First-principles data

| crystal | symmetry | system | method | remark | result |
|---|---|---|---|---|---|
| Ni2Cu3Al3 | P-62m | neutral Al_Ni, 24-atom cell, chemical potentials of the pure elements | r2SCAN meta-GGA | - | formation energy 1.51 eV |
| Sc3Ru2Al | P4/mmm | (101) slab, 12.3-Å-thick slab | r²SCAN+SOC | - | WF 3.72 eV |
| Sc6InGa | P4/mmm | - | MS1 | - | electronic DOS in a window of about ±0.4 eV centered on the Fermi energy 1.344 states/eV per atom |
| NiIn2Te4 | I-4 | Sb_Te, 1 in every 20 substituted | optPBE-vdW | doubtful: it includes the strain energy of another functional's geometry | substitution energy E_sub 0.52 eV |
| Fe5Si | P-3m1 | (11-20) slab, 3.9-Å-thick slab | r2SCAN meta-GGA | - | net magnetic moment μ 2.23 μB/atom |
| HfZr2TiSe8 | P3m1 | In substituting for Zr (site 1 of 2), 1 in 8 | r²SCAN+D3(BJ) | - | calculated HOMO-LUMO gap 0.000 eV |
| SrAu2Al2 | P4/nmm | neutral Al-on-Au antisite (5-fold site), 40-atom cell | r2SCAN meta-GGA | - | average outward displacement of the defect's nearest neighbors 0.047 angstrom; largest displacement magnitude among host-lattice atoms 0.180 angstrom |
| YSc5AlN7 | Cm | neutral Sc vacancy (site 3 of 5), 42-atom cell, from the pure elements | DFT (PBEsol) | - | formation energy 9.50 eV |